DFT results

Q: What does DFT-HSE06 give for Ba<sub>2</sub>PtCu intermetallic (Amm2)?
A: The calculated band gap is 0.0 eV.